Computed values

formula; symmetry; case; method; remark; result
α-cristobalite SiO2(101) with 4.9 single silanols per nm²; -; reaction O-H* + SiMe3Cl + NMe3 → O-SiMe3* + NMe3·HCl (first ligand exchange), 1.63 nm² cell; r2SCAN+rVV10; -; r(Si-O), bond formed, in the product geometry 1.67 Å
gas-phase oxidative addition Ru(dmbd)(CO)2 + CH3OH → RuH(CH3O)(dmbd)(CO)2; -; dmbd: 2,3-dimethylbutadiene; ωB97X-D3(BJ); -; "Ru Hirshfeld charge (first reactant) 0.30 e; O–H interatomic distance for the bond undergoing reaction in the second reactant 0.96 Å; Mayer bond order of the reacting O-H bond in the second reactant 0.98; Hirshfeld charge on O in the second reactant -0.26 e"
amorphous HfO₂ with 6.7×10¹⁴ OH/cm²; -; "reaction O-H* + HfCl4 → O-HfCl3* + HCl at a full inhibitor layer of ethanol (bound by EtOH + OH* → C2H5O* + H2O; 5.9 per nm²), 1.19 nm² cell"; rev-vdW-DF2//r2SCAN+rVV10; "not checked against measurements; one patch of a glass that a learned potential made"; "transition-state energy relative to the separated reactants 1.16 eV; Ea from the adsorbed state 1.64 eV; transition-state destabilization by the inhibitor (positive if raised), inhibited minus uninhibited surface at their respective best sites 2.47 eV; energy change of reaction from isolated reactants to adsorbed products -0.19 eV; ΔE, separated reactants → separated products 0.39 eV"
GeTe (germanium telluride); R3m; polar rhombohedral structure, in tension along [10-10], other stresses relaxed; DFT-r2SCAN; -; lowest normal-mode frequency of a small supercell at tensile strain ε = 2.1% (centre-of-mass translations omitted, negative for an unstable mode) 1.40 THz
bare, unpassivated (001) surface of the C54 polymorph of TiSi₂; -; "surface Ti atom (bonded to 8 Si, and to 2 F and W of the adsorbate; 0.2 Å above the adsorbate-free surface's top heavy atom) beside intact adsorbed WF6, coverage 0.64 per nm²"; r2SCAN ΔSCF on r2SCAN+rVV10 geometries; "its lab check passed, but had no case like this; the thin slab distorts; the surface is metastable, as it has a lower form; at best metastable, as a reacted form is lower"; "Ti 2p3/2 binding energy shift relative to the substrate peak 1.04 eV; Ti 2p3/2 BE shift from the substrate line (initial-state part only) 1.38 eV; Ti 2p3/2 final-state shift vs. the substrate line -0.34 eV"
gaseous ZrCl2Br⁻; -; singlet, anion of: bromodichlorozirconium; B2GP-PLYP-D3(BJ)//ωB97X-D3(BJ); a ground state's spin is unsure; Eel(S = 1) − Eel(S = 0) 0.01 eV
crystalline InGaZnO₄ (R3m) at a substitutional Si doping level of 3.1×10²¹/cm³ (In-site fraction 25%); -; crystal with Ga and Zn in separate layers, periodic array of neutral dopants, at the undoped r2SCAN lattice, no spin-orbit coupling; LAK on r2SCAN geometries; the same calculation in HSE06 missed its lab check; "optical band gap widening of the undoped host with the same number of electrons in the rigid-band model 1.960 eV; optical effective mass of the undoped host in the rigid-band approximation at the same electron concentration 0.646 mₑ; unscreened plasma frequency ħω_p (rigid-band model of the undoped host, same electron density) 2.56 eV"
carbon-doped InP (F-43m) with a dopant concentration of 7.3×10²⁰ atoms/cm³ (3.7% of the phosphorus replaced); -; periodic array of neutral dopants, at the undoped r2SCAN+rVV10 lattice, no spin-orbit coupling; TASK on r2SCAN geometries; the same calculation in HSE06 missed its lab check; "optical bandgap increase with EF lowered rigidly in the undoped host bands to give the same hole count 0.368 eV; plasma effective mass of holes (undoped host, rigid bands, same carrier density) 0.500 mₑ; bare plasma frequency ωp of the pristine host under rigid-band p-type doping to the same carrier density 1.42 eV"
wurtzite-type AlN with boron substituted on 8.33% of the cation sites; -; stress-free, one quasi-random Al44B4N48 cell, uniform polarization reversal through the layered hexagonal structure; DFT (LDA); not checked against measurements; "energy barrier for polarization reversal 245.9 meV per formula unit; ΔE between final and initial polarization states, E_final − E_initial, with dopants kept on their original sites 0.0 meV per formula unit"
adsorbate-free Cu₂O(111); -; ligand transfer O* + SF4 → O-SF3* + F*, which hands F to a top Cu atom (originally bonded to 1 O), 1.24 nm² cell; transition-state theory on rev-vdW-DF2//r2SCAN+rVV10; "not checked against measurements; a barrierless path may exist; much of the barrier may be the way back from a partly reacted state"; "common logarithm of the reaction frequency per free site in s⁻¹ at 150 °C, gas supplied at 1 Torr 3.2; common logarithm of the reaction frequency per free site in s⁻¹ at 250 °C, gas supplied at 1 Torr 2.9; common logarithm of the reaction frequency per free site in s⁻¹ at 350 °C, gas supplied at 1 Torr 2.8; base-10 logarithm of the forward rate constant in s⁻¹ at 150 °C, with the adsorbed state as the initial state 4.9; base-10 logarithm of the forward rate constant in s⁻¹ at 250 °C, with the adsorbed state as the initial state 6.4; base-10 logarithm of the forward rate constant in s⁻¹ at 350 °C, with the adsorbed state as the initial state 7.4"
Al atom dissolved interstitially in amorphous Ni₅₅W₄₅; -; relaxed from the largest voids, mean over sites; RPBE on r2SCAN geometries; "the same calculation in r2SCAN missed its lab check; a learned potential made the glass; other atoms move most in some hops; single hops understate the barrier to diffusion"; minimum migration energy for one hop 2.11 eV
a 6-atom Rh cluster on bare NiAl(110); -; lowest flat-lying form; r2SCAN+rVV10; -; "minimum Rh–Rh distance within the cluster 2.57 Å; nearest-neighbour distance to surface Al 2.35 Å; cluster charge by Bader (QTAIM) partitioning -4.56 e; cluster-projected net spin moment, Hirshfeld scheme 3.4 Bohr magnetons; adhesion energy relative to the free cluster frozen in its supported geometry (positive = bound) 17.07 eV"
V_O filled by one H in low-density amorphous InGaZnO₄ (mass density 4.75 g/cm³); -; -; HISS; "a learned potential made the glass; not checked against measurements; leaves out levels buried in the valence band; some of its traps are shallow in r2SCAN, and may ionise in a larger cell"; site-to-site spread (SD) of the occupied defect Kohn-Sham eigenvalue, charge state -1 0.49 eV
bare Ru(0001) slab; -; "bis(cyclopentadienyl)ruthenium adsorbed on a full inhibitor layer of butylphosphonic acid (bound by BuPO3H2 → PC4H10O3* + ½ H2; 5.7 per nm²), less one molecule per cell,, 1.57 nm² cell"; optB88-vdW//r2SCAN+rVV10; "not checked against measurements; the reference layer relaxed to a lower form"; non-dissociative adsorption energy (negative if bound) -0.65 eV
gas-phase DEA reaction TeHBr + e⁻ → TeH⁻ + Br; -; -; B2GP-PLYP-D3(BJ)//ωB97X-D3(BJ); not checked against measurements; thermodynamic threshold (T = 0 K) 0.05 eV
polar Pca2₁ ZrO₂ containing Gd on 6.25% of cation sites together with compensating O-site vacancies on 1.56% of O sites; -; clamped to the polar phase's (111) plane at +2% biaxial strain, in its own lowest orientation, one quasi-random Zr30Gd2O63 cell; HSE06 on r2SCAN+rVV10 geometries; "not checked against measurements; 4f levels left out"; calculated bandgap energy (counting any defect levels) 5.08 eV